trigonal CoCuAl (P3m1) | GGA-PBEsol | Drude plasma energy (in the basal plane) 4.661 eV | Drude plasma energy (along c) 5.376 eV | resistivity times mean free path, ρλ (mean over directions) 9.413 10⁻¹⁶ Ω m² | resistivity times mean free path, ρλ (in the basal plane) 8.627 10⁻¹⁶ Ω m² | resistivity times mean free path, ρλ (along c) 11.51 10⁻¹⁶ Ω m² | Poisson's ratio (Hill average) 0.323